Simulation summary

* InGaZnO4 with an amorphous structure, O atom (bonded to 2 In, 1 Ga and 1 Zn; 3.20 Å from the defect) at an O vacancy (charge +2; the missing O was bonded to 1 Ga and 3 Zn; nearest metals Zn at 2.1 Å, Zn at 2.6 Å, Zn at 2.7 Å, Ga at 2.9 Å and In at 3.5 Å): LAK on r²SCAN geometries (remark: such values missed their lab check; a learned potential made the glass) NQCC C_Q for ¹⁷O 2.42 MHz